compound & space group & case & theory & volume [Å³/atom] \\
\hline
CdSiAs$_{2}$ & P3m1 & at a pressure of 3 GPa & LDA & 23 \\